Simulation summary

At the HSE06 with spin–orbit coupling level, electrons as charge carriers in defect chalcopyrite zinc indium selenide shows a Seebeck coefficient at 900 K and a carrier concentration of 1e+18 cm⁻³ of -405 μV/K, a Seebeck coefficient at 900 K and a carrier concentration of 1e+19 cm⁻³ of -216 μV/K and a Seebeck coefficient at 900 K and a carrier concentration of 1e+20 cm⁻³ of -78 μV/K.

According to HSE06 with spin–orbit coupling, positive charge carriers (holes) in Cu(C4H4N2)(SCN) [No. 4] has a Seebeck coefficient at 900 K and a carrier concentration of 1e+18 cm⁻³ of 725 μV/K, a Seebeck coefficient at 900 K and a carrier concentration of 1e+19 cm⁻³ of 527 μV/K, a Seebeck coefficient at 900 K and a carrier concentration of 1e+20 cm⁻³ of 331 μV/K and a Seebeck coefficient at 900 K and a carrier concentration of 1e+21 cm⁻³ of 150 μV/K.

At the HSE06 with spin–orbit coupling level, electrons as charge carriers in cubic silicon diphosphide shows a Seebeck coefficient at 900 K and a carrier concentration of 1e+18 cm⁻³ of 20 μV/K, a Seebeck coefficient at 900 K and a carrier concentration of 1e+19 cm⁻³ of 19 μV/K, a Seebeck coefficient at 900 K and a carrier concentration of 1e+20 cm⁻³ of 15 μV/K and a Seebeck coefficient at 900 K and a carrier concentration of 1e+21 cm⁻³ of -37 μV/K.

At the r²SCAN with spin–orbit coupling level, positive charge carriers (holes) in Cr1 La2 O6 [No. 15] shows a Seebeck coefficient at 900 K and a carrier concentration of 1e+18 cm⁻³ of 855 μV/K, a Seebeck coefficient at 900 K and a carrier concentration of 1e+19 cm⁻³ of 657 μV/K, a Seebeck coefficient at 900 K and a carrier concentration of 1e+20 cm⁻³ of 458 μV/K and a Seebeck coefficient at 900 K and a carrier concentration of 1e+21 cm⁻³ of 259 μV/K.

At the HSE06 with spin–orbit coupling level, holes in Sr2Hf3O8 [C2/m] shows a Seebeck coefficient at 900 K and a carrier concentration of 1e+18 cm⁻³ of 832 μV/K, a Seebeck coefficient at 900 K and a carrier concentration of 1e+19 cm⁻³ of 633 μV/K, a Seebeck coefficient at 900 K and a carrier concentration of 1e+20 cm⁻³ of 435 μV/K and a Seebeck coefficient at 900 K and a carrier concentration of 1e+21 cm⁻³ of 241 μV/K.

According to HSE06 with spin–orbit coupling, electrons as charge carriers in As3 Au1 Sn2 [No. 9] has a Seebeck coefficient at 900 K and a carrier concentration of 1e+18 cm⁻³ of -47 μV/K, a Seebeck coefficient at 900 K and a carrier concentration of 1e+19 cm⁻³ of -53 μV/K, a Seebeck coefficient at 900 K and a carrier concentration of 1e+20 cm⁻³ of -96 μV/K and a Seebeck coefficient at 900 K and a carrier concentration of 1e+21 cm⁻³ of -66 μV/K.

According to HSE06 with spin–orbit coupling, electrons as charge carriers in As1 Rh1 Ti1 [No. 62] has a Seebeck coefficient at 900 K and a carrier concentration of 1e+18 cm⁻³ of 6 μV/K, a Seebeck coefficient at 900 K and a carrier concentration of 1e+19 cm⁻³ of 5 μV/K, a Seebeck coefficient at 900 K and a carrier concentration of 1e+20 cm⁻³ of -6 μV/K and a Seebeck coefficient at 900 K and a carrier concentration of 1e+21 cm⁻³ of -48 μV/K.

According to r²SCAN with spin–orbit coupling, positive charge carriers (holes) in Cd1 Se3 Zn2 [No. 9] has a Seebeck coefficient at 900 K and a carrier concentration of 1e+18 cm⁻³ of 674 μV/K, a Seebeck coefficient at 900 K and a carrier concentration of 1e+19 cm⁻³ of 477 μV/K, a Seebeck coefficient at 900 K and a carrier concentration of 1e+20 cm⁻³ of 285 μV/K and a Seebeck coefficient at 900 K and a carrier concentration of 1e+21 cm⁻³ of 127 μV/K.